Calculated properties

K3PrTm2Se6 in C2/m; HSE06 (remark: 4f levels left out); calculated lowest direct bandgap: 3.22 eV
CaBa₂Te₂ in P4/mbm; r²SCAN+rVV10; volume: 38.1 Å3/atom